Calculations on the nitrogen-on-oxygen substitutional defect in InGaZnO4 (amorphous, low density, 4.75 g/cm³) (at an O site originally bonded to Ga at 1.82 Å, In at 2.06 Å, In at 2.11 Å) with HISS (remark: a learned potential made the glass; not checked against measurements, and a related check on crystals missed; one site in one model) yield a (1+/1-) charge transition level below the CBM of 1.03 eV and a (1+/1-) charge transition level above the VBM of 2.58 eV.